{"formula": "Zn₂BeSeTe₂(112̄0) surface", "sg": "P3m1, #156", "case": "slab thickness = 8.2 Å", "xc": "HSE06", "calculated smallest direct gap [eV]": 2.898}